r2SCAN+rVV10//rev-vdW-DF2 run on cyclo[CH(O)CHCHCH2CHCH](ads) + O(ads) → cyclo[CH(O)CHCHCHCHCH](ads) + OH(ads) on Rh(100) (remark: not checked against measurements) finished: reaction energy at infinite separation of the adsorbed species = -0.48 eV
r2SCAN+rVV10//rev-vdW-DF2 run on the reaction CH3OH* → CH3O* + H* on Ir(111) precovered with 1.9 hfac per nm², 1.61 nm² cell, hfac: hexafluoroacetylacetonate (remark: not checked against measurements) finished: reaction energy at infinite separation of the adsorbed species = 0.41 eV
rev-vdW-DF2 run on the reaction AlFI* → AlF* + I* on Al-terminated NiAl(100) (remark: this method puts whole depositions too far uphill) finished: reaction energy at infinite separation of the adsorbed species = -0.63 eV
r2SCAN+rVV10//rev-vdW-DF2 run on MoF5* + SiI3* → MoF4* + SiFI3* step on the (110) surface of Mo5Si3 with Si termination (remark: this method puts whole depositions too far uphill) finished: reaction energy at infinite separation of the adsorbed species = 0.94 eV
rev-vdW-DF2 on r2SCAN+rVV10 geometries run on amorphous SiO2 (low density), reaction Si-O + H2 → Si-H + H-O of one molecule with one Si-O bond, for one representative 1.61 Å Si–O bond, attacked Si coordinated by 4 O, leaving O by 2 Si, Si–O–Si angle 146° (remark: the same calculation in r2SCAN+rVV10 missed its lab check on reaction energies; the glass is a bond-switching model; the attacked bond doesn't fully break) finished: E(product) − E(empty glass) − E(free molecule) = 1.69 eV
rev-vdW-DF2 run on RuHCl3* dissociation to RuCl3* + H* on the RuAl(110) surface exposing both Al and Ru (remark: this method puts whole depositions too far uphill) finished: reaction energy at infinite separation of the adsorbed species = 0.13 eV
r2SCAN+rVV10 run on otherwise clean GaP(110), reaction CH3* + H* → CH4(g) (recombinative desorption) at two bonded surface atoms (Ga-CH3 and P-H), 1.25 nm² supercell (remark: not checked against measurements) finished: reaction energy to the separated products = 0.17 eV, reaction energy with the products still adsorbed = -0.02 eV, gaseous product desorption energy = 0.19 eV
optB88-vdW//rev-vdW-DF2 run on the reaction SiI3CH3* → CH3* + SiI3* on Si-terminated HfSi(210) (axes b < c < a) (remark: not checked against measurements; an adsorbate has partly split) finished: reaction energy at infinite separation of the adsorbed species = 0.12 eV
RPBE//rev-vdW-DF2 run on the reaction CH3CH2CH3* → CH3CH2CH2* + H* on Si/Ti-terminated Ti5Si3(0001) (remark: not checked against measurements; the program warned about an electronic state) finished: reaction energy at infinite separation of the adsorbed species = -1.45 eV
RPBE//rev-vdW-DF2 run on AlH(CH3)2* → Al(CH3)2* + H* on Al/Ir-terminated IrAl(110) with 2.9 preadsorbed CH2CHCH2 per nm², surface cell area 1.02 nm² (remark: this method puts whole depositions too far uphill) finished: reaction energy at infinite separation of the adsorbed species = -0.06 eV
r2SCAN on r2SCAN+rVV10 geometries run on a-CaMgSi2O6, reaction Si-O + HF → Si-F + H-O of one molecule with one Si-O bond, at one 1.91 Å bond selected for low product energy, attacked Si coordinated by 5 O, leaving O by 2 Si and 1 Mg, its other bonds at 93° and 138° to the breaking bond (remark: the same calculation in r2SCAN+rVV10 missed its lab check on reaction energies; a learned potential made the glass; other bonds change too; the search is unsure in glasses with a metal; the molecule splits at another bond first) finished: E(product) − E(empty glass) − E(free molecule) = -1.26 eV
optB88-vdW//rev-vdW-DF2 run on H2(ads) → 2 H(ads) on Al/Rh-terminated RhAl(110), Cl precoverage 6.9 nm⁻², surface cell area 1.01 nm² (remark: not checked against measurements) finished: reaction energy at infinite separation of the adsorbed species = -0.22 eV